Computed values

Task: estimate the PBEsol on HSE06 geometries result for the point defect Ag_i in sapphire (aluminum oxide) (charge +2, spin 1/2, about Ci symmetry, nucleus: Ag with 6 O at 2.07 to 2.18 Å and 2 Al at 2.30 Å, part of the defect and with the most spin) (remark: transition-metal guests' couplings missed their lab check; the orbital term is left out, and may be large).
Answer: axial ¹⁰⁷Ag hyperfine coupling b (A∥ = a + 2b) 29.4 MHz

Q: What does DD-PBE0 on HSE06 geometries give for the point defect Ag_i in beta-silicon nitride (P6_3/m, hexagonal) (charge -2, spin 1/2, about Cs symmetry, nucleus: Ag with 6 N at 2.55 to 2.89 Å and 5 Si at 2.63 to 2.92 Å, part of the defect, 2.7 Å from the atom with the most spin) (remark: transition-metal guests' couplings missed their lab check; this charge is never the stable one)?
A: The axial ¹⁰⁷Ag hyperfine coupling b (A∥ = a + 2b) is 2.87 MHz.